DFT-r2SCAN run on Ag3Zn4F12 (Im-3) (remark: may be too low, without LO-TO splitting) finished: frequency of the highest phonon mode = 500 cm⁻¹
HSE06 + spin-orbit coupling run on zinc beryllium selenide Zn₃BeSe₄ (I4̄2m), p-type transport finished: highest power factor normalised by the relaxation time at 600 K with a Seebeck coefficient of magnitude no less than 100 microvolts per K = 24 ×10¹⁰ W/(m K² s)